Simulation summary

1. Mg2NiGa3, slab model of the (010) surface, with a thickness of about 8 Å, orientation given in the ordered crystal's own axes: vdW-DF2 (remark: doubtful) density of states within about 0.2 eV of the Fermi level 0.387 states/eV per atom
2. hexagonal C40 TiSi2 (11-20) surface, 8.6 Å thick: HSE06 density of states within about 0.2 eV of the Fermi level 0.356 states/eV per atom
3. orthorhombic CsB3H8 in Cmcm, orthorhombic, neutral B vacancy (VB) (5-fold site), 72 atoms/cell: PBEsol net spin moment of the cell 1 μB, largest spin moment on one atom 0.086 μB
4. La2PdCuGe2 in P-6m2, (11-20) surface, 8.6 Å film: PBEsol density of states within about 0.2 eV of the Fermi level 0.836 states/eV per atom